{"compound": "silver(I) arsenate (Ag3AsO4)", "space_group": "#15", "method": "WC", "remark": "doubtful: it includes the strain energy of another functional's geometry", "formation enthalpy [eV/atom]": -0.6, "lab value": "Ag3AsO4 (P-43n): formation enthalpy -634.29 kJ/mol, or -0.82175 eV/atom (298.15 K)"}
{"compound": "Cs2GeCl5Br", "space_group": "I4mm", "method": "DFT (LDA)", "computed energy band gap [eV]": 1.6}
{"compound": "MnFeCo3Ni3", "space_group": "#12", "method": "DFT (r2SCAN)", "net magnetic moment μ [μ_B/atom]": 1.7}
{"compound": "carbon oxysulfide (COS)", "space_group": "#160", "system": "under biaxial strain of -1% in the (10-10) plane", "method": "r2SCAN+rVV10", "remark": "doubtful", "reciprocal of the direction-averaged inverse hole effective mass [m₀]": 3.396}